Computed values

Hf3TaCN3 in Pm-3m, on the lattice of Hf3ZrCN3 by AM05 → calculated band gap 0.00 eV